Computed values

Pd4CuAg (space group P4/mmm)
functional: DFT-r2SCAN
Pd 4d PDOS at EF (states/eV/Pd atom): 1.05
Cu 3d PDOS at EF (states/eV/Cu atom): 0.57
Ag 4d PDOS at EF (states/eV/Ag atom): 0.086

BaEuH2Br2 (space group P4mm)
functional: DFT-r2SCAN
average net Bader charge per Ba atom: 1.48 e
average net Bader charge per Eu atom: 1.51 e
average net Bader charge per H atom: -0.71 e
average net Bader charge per Br atom: -0.79 e

La2Ni4AuGe3 (space group #115)
functional: DFT-r2SCAN
bandwidth of hyperbolic dispersion: 0.00 eV
mean interband ε″ (800–2500 nm): 30

RbSrUBr6 (space group #163)
functional: DFT-HSE06
size of the largest magnetic moment inside any uranium atomic sphere: 2.79 μ_B

Sr2Pd3CuZn4 (space group #115)
functional: DFT-r2SCAN
bandwidth of hyperbolic dispersion: 0.00 eV
mean interband ε″ (800–2500 nm): 41

CaZnGe (space group #62)
functional: DFT-r2SCAN
spectral position of the reflectivity minimum: 620 nm
reflectivity at the dip wavelength: 50 %

Ta6FeAl (space group #200)
functional: DFT-r2SCAN
shear modulus of elasticity: 95.7 GPa
Young's modulus: 245 GPa
negative ratio of transverse to axial strain: 0.28
density ρ: 14.4 g/cm3
bulk modulus −V(∂P/∂V): 188 GPa
universal elastic anisotropy (AU): 0.47

Li3Pm2SmS6 (space group #12)
functional: DFT-HSE06
remark: 4f levels left out
theoretical minimum direct energy gap: 3.14 eV

BaPdAgIn (space group #160)
functional: DFT-r2SCAN
volume-specific absorption cross-section σ_abs/V of a small sphere in H₂O (400–700 nm): 37 μm²/μm³
volume-specific absorption cross-section σ_abs/V of a small sphere in H₂O (700–1350 nm): 6.4 μm²/μm³

C14H12O5 (space group #2)
functional: r2SCAN+rVV10
formation enthalpy: -0.32 eV/atom

BaInGa2Sn (space group #44)
functional: DFT-r2SCAN
Ba 5d PDOS at EF (states/eV/Ba atom): 0.18
In 5s PDOS at EF (states/eV/In atom): 0.080
In 5p PDOS at EF (states/eV/In atom): 0.18
Ga 4s PDOS at EF (states/eV/Ga atom): 0.066
Ga 4p PDOS at EF (states/eV/Ga atom): 0.18
Sn 5s PDOS at EF (states/eV/Sn atom): 0.019

EuNH (space group #62)
functional: DFT-r2SCAN
Eu local moment: 6.62 μ_B
N local moment: -0.04 μ_B

BaMnS3 (space group #194)
functional: DFT-r2SCAN
dNN(Mn–S): 2.34 Å
dNN(Ba–S): 3.35 Å

KSrTaS4 (space group #11)
functional: DFT-HSE06
theoretical band gap: 3.39 eV

Nb2S3 (space group P21/m)
functional: DFT-r2SCAN
density ρ: 5.14 g/cm3
observed: Nb2S3 (phase not stated): density = 6 g/cm³ (x-ray)

K2Pb3(CO3)3F2 (space group P63/mmc)
functional: r2SCAN+rVV10
average electron effective mass: 0.60 mₑ